Calculated properties

When a Si dangling bond (backed by three Si) near the interface of HfSiO4 on Si(001) (0.6 Å into the Si from interface 1, the upper (001) face of Si against HfSiO4, total charge 0, reaction: among the atoms of Si• + HCl, a step that breaks Cl-H and forms Si-H) is calculated with r2SCAN+rVV10 (remark: one path at one site in one model; not checked against measurements), the energy of the initial state relative to the neutral dangling bond alone and HCl in the gas is 0.13 eV.

We ran HSE06 on Si dangling bond back-bonded to two Si and one O near the Al2O3/Si(001) interface (0.6 Å into the Si from interface 2, the lower (001) face of Si against Al2O3, total charge 0, reaction: Si• + HCl → Si-Cl + H) (remark: one path at one site in one model; the released atom ends up bonded, not free; an end point may not be fully relaxed; not checked against measurements) and found that its energy of the initial state relative to the neutral dangling bond alone and HCl in the gas is 0.88 eV and its energy of the final state relative to the neutral dangling bond alone and HCl in the gas is -0.27 eV.